DFT results

A (110) surface slab of YScAgCu (about 10 Å thick, with La for the outermost Y) was studied in PBEsol, where its work function equals 2.97 eV.
Within HSE06, YZn₂Ga(101̄0) surface (P6₃/mmc, hexagonal) (11.1 Å film) is found to have a work function of 2.99 eV.
Within v2-sregTM, HfCo₆Si₆(101̄1) surface (P6/mmm, hexagonal) (11.0 Å film) is found to have a work function of 5.04 eV.
Within r²SCAN, Ti₃MoCu₂(110) surface (P4/mmm, tetragonal) (4.4 Å film) is found to have a work function of 4.37 eV.
CrB-type ScSi(100) surface (9.9 Å film) was studied in r²SCAN+D3(BJ)-ATM, where its work function equals 3.99 eV.
The (100) surface of Fe2Pd6Cu (Fmmm) (5.8 Å film) was studied in PBEsol, where its work function equals 4.91 eV.
MgPtAs(110) surface (F4̄3m, cubic) (12.8 Å film) was studied in r²SCAN, where its work function equals 4.24 eV.
TaRh₂(100) surface (Cmmm, orthorhombic) (7.8 Å film) was studied in BEEF-vdW, where its work function equals 4.79 eV.
Within r²SCAN, a (010) film of Sc3In2Se6 (about 12 Å thick (on the ordered crystal's own axes), with Bi for the outermost In) is found to have a work function of 4.23 eV.
Sr₂GdO₄(010) surface (Pbam, orthorhombic) (10.0 Å film) was studied in PBEsol, where its work function equals 4.25 eV.
The (11-20) surface of BaZrNb2O8 (P-3m1) (8.8 Å film) was studied in HLE16, where its work function equals 6.01 eV.
MgPtIn(110) surface (F4̄3m, cubic) (6.7 Å film) was studied in r²SCAN+SOC, where its work function equals 3.95 eV.
Within PBEsol, RhPt₈Pd₂(001) surface (C2/m, monoclinic) (11.9 Å film) is found to have a work function of 5.22 eV.
Within PBEsol, a (101̄1) surface slab of AlB₂ (about 10 Å thick, with Mn for the outermost Al) is found to have a work function of 4.71 eV.
Within r²SCAN, PtPdIn(010) surface (C2/m, monoclinic) (8.2 Å film) is found to have a work function of 4.64 eV.
Pd₂NiTe₂(110) surface (Ibam, orthorhombic) (10.9 Å film) was studied in HISS, where its work function equals 4.80 eV.